Computed values

Na2AcYTe2S2 (P2/m) by PET-OMat-S (machine-learned potential) (remark: doubtful: the cell and its end members may not have kept one structure) -> mixing energy relative to Na2AcYS4 and Na2AcYTe4 in the P2/m structure 69.87 meV per atom